Computed values

BEEF-vdW (Quantum ESPRESSO) predicts that O adsorbed on monolayer Mo on Ag/Au(111) has a O adsorption energy at 1/4 ML of -4.96 eV.
BEEF-vdW (Quantum ESPRESSO, free layers: 2, k points: 12, layers: 4) predicts that an O adlayer on a monolayer Mo film on the Au(111) substrate has a O adsorption energy at 1/4 ML of -4.65 eV.
r²SCAN (VASP, free layers: 2, k points: 12, layers: 4) predicts that chemisorbed O on 1 ML Al/Ag(111) strained by +2% has a O adsorption energy at 1/4 ML of -4.66 eV and a upright O vibration at 1/4 ML of 332 cm⁻¹.
r²SCAN (VASP, free layers: 3, k points: 12, layers: 7) gives an oxygen adlayer on a Zr(0001) slab strained by +1% a O adsorption energy at 1/4 ML of -6.33 eV.